According to HSEsol, KAgS (P4/nmm, no. 129) has a calculated least direct gap of 1.63 eV, a density of 4.34 g/cm³ and an energy above competing phases of 34 meV/atom.
At the r2SCAN meta-GGA level, elpasolite-type Rb2NaAlF6 shows a density of 3.93 g/cm³ and a cohesive energy of 4.60 eV/atom.
At the r²SCAN+rVV10 level, MgIn2Po4 (I-42m) shows an energy of formation of -0.4 eV per atom.
According to HSE06 hybrid DFT, Na2MnRuO4 (P2/m, no. 10) has a net moment of 0.0 μB per atom.
At the r²SCAN+U level, NaNi3F12 (R-3, no. 148) shows a volume of 12 Å³ per atom.
At the r2SCAN meta-GGA level, WOsIr (Pnma, no. 62) shows an energy of formation of -0.2 eV per atom.
At the GGA-PBE level, Hf3Co4Si4 (Immm, no. 71) shows an energy of formation of -0.8 eV per atom.
According to r2SCAN meta-GGA, KPt4Cu (P-6m2, no. 187) has a net moment of 0.0 μB per atom.
At the r2SCAN meta-GGA level, ScRuRhSb (F-43m, no. 216) shows an energy of formation of -0.7 eV per atom.
At the r2SCAN meta-GGA level, LuNiBC (P4/nmm, no. 129) shows a net moment of 0.0 μB per atom.
At the r2SCAN meta-GGA level, NbVF6 (Fm-3m, no. 225) shows a density of 3.30 g/cm³, an energy above competing phases of 10 meV/atom and a cohesive energy of 5.24 eV/atom.
At the HSE06 hybrid DFT level, DyLuS3 (R32, no. 155) (remark: 4f levels left out) shows a calculated least direct gap of 3.63 eV.